r2SCAN + SOC run on AgGa2VO6 [C2/c] finished: SOC-induced valence-band spin splitting = 0.00 meV, coefficient α of the SOC-induced valence-band spin splitting = 0.00 eV Å, conduction-band spin splitting = 0.00 meV, linear spin-splitting coefficient of the conduction band = 0.00 eV Å
r2SCAN + SOC run on CaTi2TeO8 [C2/m, No. 12] finished: SOC-induced valence-band spin splitting = 0.00 meV, coefficient α of the SOC-induced valence-band spin splitting = 0.00 eV Å, conduction-band spin splitting = 0.00 meV, linear spin-splitting coefficient of the conduction band = 0.00 eV Å